When hexagonal Eu4Mg3H14 (P-62m) is calculated with DFT (r2SCAN), the effective mass of electrons is 1.10 m_0.
When monoclinic GdMo5O8 (P2_1/c) is calculated with r²SCAN+U shifted to the HSE06 gap, the calculated absorption onset relative to the band gap is 0.02 eV, the E_onset (direct absorption, α = 10/μm) is 1.92 eV, the direct contribution to the absorption coefficient at 589 nm is 8.5 per μm and the maximum theoretical PV efficiency for a 0.5-micrometer-thick absorber (direct absorption only) is 30.7 %.